{"compound": "amorphous In-Ga-Zn oxide (In:Ga:Zn = 2:3:1)", "system": "Ga atom (bonded to 5 O; 2.47 Å from the defect) at an O vacancy holding two H (charge +2; as one H on metal and a hydroxyl; the missing O was bonded to 1 In and 2 Ga; nearest metals Ga at 1.8 Å, In at 2.2 Å, Ga at 2.5 Å, Ga at 3.4 Å and Ga at 3.8 Å)", "method": "LAK on r2SCAN geometries", "remark": "such values missed their lab check; a learned potential made the glass", "quadrupole coupling C_Q of ⁷¹Ga [MHz]": -16.0}
{"compound": "amorphous gallium zinc oxide with an atomic Ga:Zn ratio of 2:1", "system": "Ga atom (bonded to 4 O; 3.07 Å from the defect) at interstitial H (charge -1; as a hydroxyl; nearest metals Ga at 2.5 Å, Ga at 2.7 Å, Ga at 3.1 Å, Ga at 3.3 Å and Ga at 3.3 Å)", "method": "HSE06 on r2SCAN geometries", "remark": "such values missed their lab check; a learned potential made the glass; metals trap two of the electrons; includes a lasting rearrangement of the glass", "quadrupole coupling C_Q of ⁷¹Ga [MHz]": 15.9}
{"compound": "amorphous In-Ga-Zn-O (In:Ga:Zn = 1:4:1)", "system": "Ga atom (bonded to 5 O at 1.85 to 1.97 Å), no defects, quench #8", "method": "LAK on r2SCAN geometries", "remark": "such values missed their lab check; a learned potential made the glass", "quadrupole coupling C_Q of ⁷¹Ga [MHz]": 19.8}
{"compound": "amorphous gallium zinc oxide with an atomic Ga:Zn ratio of 1:1", "system": "Ga atom (bonded to 4 O at 1.82 to 1.88 Å) (the higher in coupling of 2 such), no defects, quench #7", "method": "LAK on r2SCAN geometries", "remark": "such values missed their lab check; a learned potential made the glass", "quadrupole coupling C_Q of ⁷¹Ga [MHz]": 24.6}
{"compound": "a-InGaZnO4", "system": "Ga atom (bonded to 4 O; 2.47 Å from the defect) at an O vacancy holding two H (charge 0; as one H on metal and a hydroxyl; the missing O was bonded to 3 In; nearest metals In at 2.0 Å, In at 2.2 Å, In at 2.3 Å, Zn at 3.0 Å and In at 3.2 Å)", "method": "DFT-r2SCAN", "remark": "such values missed their lab check; a learned potential made the glass; includes a lasting rearrangement of the glass", "quadrupole coupling C_Q of ⁷¹Ga [MHz]": 18.9, "field-gradient asymmetry η": 0.46}
{"compound": "amorphous In-Ga oxide (In:Ga = 1:2)", "system": "Ga atom (bonded to 5 O; 3.52 Å from the defect) at interstitial H (charge +1; as a hydroxyl; nearest metals Ga at 2.3 Å, In at 2.6 Å, In at 2.6 Å, Ga at 2.7 Å and Ga at 2.7 Å)", "method": "HSE06 on r2SCAN geometries", "remark": "such values missed their lab check; a learned potential made the glass", "quadrupole coupling C_Q of ⁷¹Ga [MHz]": 14.5}
{"compound": "amorphous indium gallium oxide with an atomic In:Ga ratio of 1:5", "system": "Ga atom (bonded to 4 O; 3.62 Å from the defect) at an O vacancy holding two H (charge 0; as two H on metals; the missing O was bonded to 3 Ga; nearest metals Ga at 1.9 Å, Ga at 1.9 Å, Ga at 2.1 Å, Ga at 3.1 Å and Ga at 3.6 Å)", "method": "DFT-r2SCAN", "remark": "such values missed their lab check; a learned potential made the glass", "quadrupole coupling C_Q of ⁷¹Ga [MHz]": -19.0, "field-gradient asymmetry η": 0.86}
{"compound": "amorphous In-Ga-Zn-O (In:Ga:Zn = 1:2:1)", "system": "Ga atom (bonded to 5 O; 2.92 Å from the defect) at interstitial H (charge +1; as a hydroxyl; nearest metals Ga at 2.3 Å, In at 2.6 Å, Ga at 2.8 Å, Ga at 2.8 Å and Ga at 2.9 Å)", "method": "DFT-r2SCAN", "remark": "such values missed their lab check; a learned potential made the glass", "quadrupole coupling C_Q of ⁷¹Ga [MHz]": -15.4, "field-gradient asymmetry η": 0.39}
{"compound": "amorphous In-Ga-Zn oxide (In:Ga:Zn = 3:2:1)", "system": "Ga atom (bonded to 4 O; 3.49 Å from the defect) at an O vacancy holding one H (charge +1; as H on metal; the missing O was bonded to 3 In; nearest metals In at 2.0 Å, In at 2.5 Å, In at 3.2 Å, In at 3.3 Å and Ga at 3.5 Å)", "method": "DFT-r2SCAN", "remark": "such values missed their lab check; a learned potential made the glass; the sign means little, as η is near 1", "quadrupole coupling C_Q of ⁷¹Ga [MHz]": 15.2, "field-gradient asymmetry η": 0.94}
{"compound": "amorphous gallium zinc oxide with an atomic Ga:Zn ratio of 5:1", "system": "Ga atom (bonded to 4 O; 3.66 Å from the defect) at an O vacancy holding one H (charge +1; as H on metal; the missing O was bonded to 3 Ga; nearest metals Ga at 1.8 Å, Ga at 2.1 Å, Ga at 2.9 Å, Ga at 3.1 Å and Ga at 3.7 Å)", "method": "DFT-r2SCAN", "remark": "such values missed their lab check; a learned potential made the glass; includes a lasting rearrangement of the glass", "quadrupole coupling C_Q of ⁷¹Ga [MHz]": 7.8, "field-gradient asymmetry η": 0.25}
{"compound": "amorphous gallium zinc oxide with an atomic Ga:Zn ratio of 1:5", "system": "Ga atom (bonded to 4 O; 3.90 Å from the defect) at interstitial H (charge -1; as a hydroxyl; nearest metals Zn at 2.4 Å, Zn at 2.6 Å, Zn at 2.7 Å, Zn at 2.7 Å and Zn at 2.7 Å)", "method": "LAK on r2SCAN geometries", "remark": "such values missed their lab check; a learned potential made the glass; metals trap two of the electrons, and in HSE06 such forms are almost never as stable as charge +1; includes a lasting rearrangement of the glass", "quadrupole coupling C_Q of ⁷¹Ga [MHz]": -11.3}
{"compound": "amorphous In-Ga-Zn-O (In:Ga:Zn = 1:3:6)", "system": "Ga atom (bonded to 5 O; 3.13 Å from the defect) at interstitial H (charge -1; as H on metal; nearest metals Zn at 1.7 Å, Zn at 1.8 Å, Zn at 1.9 Å, Zn at 2.4 Å and Ga at 3.1 Å)", "method": "HSE06 on r2SCAN geometries", "remark": "such values missed their lab check; a learned potential made the glass; usually not the lowest form at this charge; includes a lasting rearrangement of the glass", "quadrupole coupling C_Q of ⁷¹Ga [MHz]": 14.0}
{"compound": "amorphous Ga2O3", "system": "Ga atom (bonded to 6 O; 3.92 Å from the defect) at interstitial H (charge -1; as a hydroxyl; nearest metals Ga at 2.4 Å, Ga at 2.5 Å, Ga at 2.6 Å, Ga at 2.6 Å and Ga at 2.9 Å)", "method": "LAK on r2SCAN geometries", "remark": "such values missed their lab check; a learned potential made the glass; metals trap two of the electrons; includes a lasting rearrangement of the glass", "quadrupole coupling C_Q of ⁷¹Ga [MHz]": -25.6}